DFT results

At the DFT-r2SCAN level, PdNi$_{3}$Ge$_{4}$ (Pm, No. 6) (remark: doubtful: it includes the strain energy of another functional's geometry) shows an enthalpy of formation of -0.29 eV/atom. At the DFT-PBEsol level, TaCrCN (R3m, No. 160) shows an enthalpy of formation of -0.63 eV/atom. According to DFT-r2SCAN, titanium dioxide-II (Pbcn, No. 60) (remark: doubtful: it includes the strain energy of another functional's geometry) has an enthalpy of formation of -3.34 eV/atom. Experimentally, TiO2 (phase not stated) has a formation enthalpy of -224.6 kcal/mol. According to DFT-PBE, In$_{3}$Ga$_{2}$P$_{4}$As (R3m, No. 160) has an enthalpy of formation of -0.27 eV/atom.